trigonal Sn3S2Se4 (P3m1) | rVV10 | me* 0.29 m0
trigonal Al2InAs2Sb (P3m1) | PBEsol+D3(BJ) | me* 0.06 m0
tetragonal LiNa2AsSe4 (I-4) | AM05 | me* 0.87 m0
Ca2Al2Se5 (Ima2) | hybrid DFT (HSE06) | me* 0.39 m0
monoclinic ZnCaSrTeO6 (Cm) | r2SCAN+D3(BJ)-ATM | me* 0.41 m0
K2CdThS4 (P2/m) | DFT (PBEsol) | me* 0.63 m0
rhombohedral PbBaTe2 (R-3m) | MS1 | me* 0.24 m0
trigonal VCa2I6 (P-31m) | rVV10 (remark: doubtful) | me* 2.00 m0
trigonal FeKO6Cl (P312) | DFT (r2SCAN) (remark: doubtful) | me* 4.97 m0
In2Al5Sb7 (R3m) | AM05 | me* 0.06 m0
tetragonal YBa2O3F (P4/nmm) | DFT (r2SCAN) | me* 0.69 m0
monoclinic Al2Sr2O5 (C2/m) | DFT (PBEsol) | me* 0.37 m0
tetragonal AlMgNS (P4/mmm) | DFT (PBEsol) (remark: doubtful: the gap is so narrow that the bands may be inverted) | me* 0.07 m0
tetragonal In4CsI5 (I4/m) | DFT-LDA | me* 0.40 m0
cubic AuK4Cl3 (Pm-3m) | N12-SX | me* 0.63 m0
orthorhombic ZnPbS2 (Pmn21) | GLLB-SC | me* 0.31 m0
monoclinic Al3Sc3PNO6 (Cm) | DFT (r2SCAN) | me* 0.86 m0
trigonal BiMgRaH (P3m1) | DFT (r2SCAN) | me* 0.23 m0
cubic MoMgSrCaO6 (F-43m) | DFT-LDA | me* 0.95 m0
trigonal W2InScO8 (P-3m1) | DFT (PBEsol) | me* 1.17 m0
triclinic GaPSSe3 (P1) | DFT (r2SCAN) | me* 0.79 m0
Al5P2AsBi2 (I-4m2) | HISS | me* 0.31 m0
Mg2ZnS2Se (Cmc21) | DFT-LDA | me* 0.19 m0
rhombohedral CdGeIn4O8 (R3m) | rMS-RPBEl | me* 0.87 m0
orthorhombic CaSr2BaS4 (Cmmm) | DFT (r2SCAN) (remark: doubtful) | me* 0.44 m0
trigonal ScCaLiF6 (P3) | MVS (remark: doubtful) | me* 4.46 m0
rhombohedral SnBi2CaO6 (R3) | DFT (PBEsol) | me* 1.11 m0
orthorhombic AlLaSe2 (Pmn21) | hybrid DFT (HSE06) | me* 0.61 m0
rhombohedral GeHfO3 (R3m) | DFT (PBEsol) | me* 0.63 m0
tetragonal Mg5OTe4 (I-4m2) | DFT (r2SCAN) (remark: doubtful) | me* 0.20 m0
Na2PdPtP2S8 (Fmmm) | DFT (r2SCAN) | me* 0.54 m0
trigonal HgMgTe2 (P3m1) | r2SCAN+rVV10 | me* 0.06 m0